First-principles data

At the r2SCAN meta-GGA level, Hf<sub>2</sub>Zr<sub>2</sub>CoRuSi<sub>4</sub> (Cm) shows a mean bond length at the Co site for 4-fold coordination of 2.321 angstrom and a mean bond length at the Ru site for 4-fold coordination of 2.370 angstrom.

According to r2SCAN meta-GGA, NbW<sub>3</sub>Co<sub>4</sub>Ge<sub>4</sub> (Pm) has a mean bond length at the Co site for 4-fold coordination of 2.322 angstrom.

According to DFT (PBEsol), Ca3Mn2CoRu3P6 (F222) has a mean bond length at the Co site for 4-fold coordination of 2.302 angstrom.

According to r2SCAN meta-GGA, Co<sub>2</sub>Hf<sub>3</sub>Si<sub>4</sub> (C2/m) has a mean bond length at the Co site for 4-fold coordination of 2.256 angstrom.